Simulation summary

ωB97M-V/SMD//B3LYP-D4 predicts that aqueous acid attack by H3O⁺ on cluster-modeled WO3 (WO2(OH)-OWO2OH) with hydrolytic W-O bond rupture (reactants plus 4 explicit H2O, etchant conc. 1 M, hydrolysis route) (remark: this method missed its lab check; the vibrations don't confirm a saddle; the metal has fewer neighbors than in many solids, so may react far more easily than its film; the metal may hold too few waters; ωB97M-V's barriers on metals are below measured ones; forms with a further bridge, which can be much lower, were left out) has a Gibbs free energy of activation ΔG‡ at 25 °C for the greatest climb from the reactants or any previously reached minimum of 42.1 kJ/mol and a log10 of the pseudo-first-order Eyring rate constant per bond in s⁻¹ at 25 °C and 1 mol/L etchant of 5.4.
PBE0-D3(BJ)/SMD//B3LYP-D4 gives Al–N bond cleavage in Al(OH)F(H2O)-NHAl(OH)2(H2O) (a cluster model of AlN) by HF together with H3O⁺ in aqueous solution (with 3 extra waters treated explicitly, 1 mol L⁻¹ preassembled etchant, metal first coordinates the incoming group) (remark: this method missed its lab check; the metal has fewer neighbors than in many solids, so may react far more easily than its film; the metal may hold too few waters; ωB97M-V's barriers on metals are below measured ones; forms with a further bridge, which can be much lower, were left out) a Gibbs free energy of activation ΔG‡ at 25 °C for the greatest climb from the reactants or any previously reached minimum of 60.8 kJ/mol and a log₁₀(k_TST/s⁻¹) per bond (25 °C, [preassociated etchant] = 1 M) of 2.1.
HSE06 predicts that an Al–As defect pair (Al_Si–As_Si) in α-quartz silicon dioxide [P3_221] (most stable configuration of each charge state) (remark: the pair may not be bound; not checked against measurements) has a thermodynamic transition level ε(0/-2) relative to the valence band maximum at a hydrostatic volumetric strain of -1.5% of 5.453 eV, a thermodynamic transition level ε(0/-2) relative to the valence band maximum at a hydrostatic volumetric strain of +1.5% of 5.385 eV, a defect level E(0/-2) − Ev, (001) biaxial strain of -2% of 5.475 eV, a defect level E(0/-2) − Ev, (001) biaxial strain of +2% of 5.353 eV, a thermodynamic transition level (0/-2) relative to the valence band maximum, uniaxial stress along [100] giving -1% strain, energetically preferred orientation of 5.435 eV and a thermodynamic transition level (0/-2) relative to the valence band maximum, uniaxial stress along [100] giving +1% strain, energetically preferred orientation of 5.399 eV.
HSE06-D3(BJ)//r2SCAN+rVV10 gives the reaction Si2Cl6(g) → Si2Cl5* + Cl* (dissociative adsorption) at the two atoms of one dimer (bare Si and bare Si) on otherwise saturated Cl/Si(001)-(2×1) surface (in-plane supercell area of 2.36 nm²) (remark: r2SCAN+rVV10 missed its lab check on barriers) an intrinsic activation energy (adsorbed state to transition state) of 0.49 eV, a relative energy of the TS (separated reactants = 0) of -0.34 eV, an Ea (reverse) of 2.11 eV and an overall activation energy (maximum energy increase from any state to any later state) of 0.49 eV.
LAK with a full core hole on r2SCAN geometries gives an O atom (neighbours Ga at 1.89 Å (which has 5 O), Zn at 2.07 Å (5 O), Zn at 2.09 Å (4 O), In at 2.14 Å (5 O)) in amorphous multicomponent oxide with In, Ga and Zn cations in a mole ratio of 2:1:1 (quenched, defect-free, sample ID 6, 1 eV broadening applied, energy calibrant: measured ZnO peak) (remark: not checked against measurements; a learned potential made the glass) a maximum cross-section σ_max of the 1st of 2 O K-edge absorption peaks of 1.17 Mb and an O K-edge absorption cross section at the 2nd of 2 peaks of 0.91 Mb.
harmonic transition-state theory on r2SCAN+rVV10//rev-vdW-DF2 predicts that the reaction HI* → H* + I* on Ru/Si-terminated CsCl-type RuSi(110) precovered with 5.1 I per nm² (in-plane cell area 0.97 nm²) (remark: the same calculation in rev-vdW-DF2 missed its lab check on clean surfaces' barriers; the layer rearranges into a higher form than its reference, and a lower one may exist) has a log10 of the backward rate constant in site⁻¹ s⁻¹ at 300 °C and unit coverages of 9.5.
DD-r2SCAN predicts that Mo on Zn's site in wurtzite ZnO [P63mc] (net spin 0 μB at charge +4 and 1 μB at charge +3) (remark: an unsure charge correction; such values missed their lab check) has an emission FWHM at 0 K for electron capture in charge state +4 of 0.48 eV.
ωB97X-D3(BJ) gives the gas-phase silylation Zn(CH3)2 + Si2H6 → Zn(SiH3)(CH3) + SiH3CH3 an entropy of reaction at 298 K and 1 bar of 5.6 J/(mol K).
RPBE gives an isolated Co adatom on Co(0001) with 0.25 ML of Sb substituted into the surface layer (remark: the same calculation in r2SCAN+rVV10 missed its lab check on metal adatoms; the adatom is metastable, as it's lower once it enters or rearranges the surface; the added element's arrangement is assumed) an atomic adsorption energy with respect to the isolated atom (negative means binding) of -2.943 eV.
harmonic transition-state theory on RPBE//rev-vdW-DF2 gives the reaction CH3CH(CH3)CH3* → CH3CH(CH2)CH3* + H* on Al-terminated γ-TiAl(110) precovered with 4.4 Al(CH3) per nm² (in-plane cell area 1.37 nm²) (remark: the reactant is unbound in this method, so this means little) a log10(kf/s⁻¹) at 200 °C of -9.9, a log10(kf/s⁻¹) at 300 °C of -6.1 and a log10(kf/s⁻¹) at 400 °C of -3.4.
HISS predicts that the N interstitial (N_i) in HfZrO4 (HZO) [Pc] (net spin moment: 1 μB for charge +4, 0 μB for charge +3, metastable defect configuration for charge +3) (remark: one charge is never the lowest (negative U); an unsure charge correction; such values missed their lab check) has a vertical optical emission energy, conduction band to defect, charge +4 before capture of 3.27 eV.
r2SCAN gives F-43m BP with [O_P] = 1.3×10²¹ cm⁻³ (3.12% of P sites) (ordered neutral dopants, r2SCAN lattice parameters of the pristine host, site symmetry 3m, spin-orbit coupling neglected) (remark: not checked against measurements) a theoretical mean energy of the majority-spin in-gap impurity band above the valence band maximum of 0.61 eV, a theoretical bottom of the majority-spin impurity band in the band gap, measured from the valence band maximum of 0.46 eV, a theoretical top of the majority-spin in-gap impurity band relative to the VBM of 0.69 eV, a degree of filling of the spin-majority impurity band in the forbidden gap of 100 %, an O site-projected character of the majority-spin impurity band (IB) within the bandgap of 6 % and a combined contribution of the sites adjacent to the O dopant to the spin-majority defect band in the gap of 42 %.